Simulation summary

Formula	Symmetry	expt.	Functional	Result
BaGaF5	#19	-	DFT-r2SCAN	density 5.14 g/cm³; energy above competing phases -77 meV/atom; cohesive energy 4.85 eV/atom
CoBe	Pm-3m	density 6.307 g/cm³ (X-ray density)	DFT-PBE	density 6.47 g/cm³; cohesive energy 4.67 eV/atom; states at Fermi level 0.91 per eV per atom
gamma-MgH2	#60	MgH2 (P42/mnm): density 1.45 g/cm³	DFT-PBEsol	density 1.48 g/cm³
Ba2La6Te7	#225	-	r2SCAN+rVV10	density 5.89 g/cm³; energy above competing phases 122 meV/atom; cohesive energy 4.83 eV/atom; states at Fermi level 0.30 per eV per atom
Pd5As	#12	Pd5As (monoclinic): density 11.33 g/cm³ (single crystal, measured density)	DFT-r2SCAN	density 11.12 g/cm³; energy above competing phases -17 meV/atom; cohesive energy 4.17 eV/atom; states at Fermi level 0.49 per eV per atom
Mo2AlB2	P4/mbm	-	DFT-PBEsol	density 7.46 g/cm³; states at Fermi level 0.46 per eV per atom
Hf2CS MAX phase	P63/mmc	-	DFT-r2SCAN	density 11.21 g/cm³; cohesive energy 7.31 eV/atom; states at Fermi level 0.144 per eV per atom
Na2ThTe3	#12	-	r2SCAN+rVV10	density 5.56 g/cm³; energy above competing phases -89 meV/atom; cohesive energy 4.04 eV/atom
CaGe2O5	#55	CaGe2O5 (phase not stated): density 4.86 g/cm³	DFT-r2SCAN	density 5.08 g/cm³; cohesive energy 5.29 eV/atom
CaZnAl2	#63	-	DFT-r2SCAN	density 3.36 g/cm³; energy above competing phases 75 meV/atom; states at Fermi level 0.34 per eV per atom
alpha-HfNI	-	-	r2SCAN+D4	density 7.32 g/cm³; energy above competing phases -123 meV/atom
K2ZnO2	#72	density 3.45 g/cm³ (single crystal, X-ray density)	DFT-r2SCAN	density 3.49 g/cm³; energy above competing phases -18 meV/atom; cohesive energy 3.25 eV/atom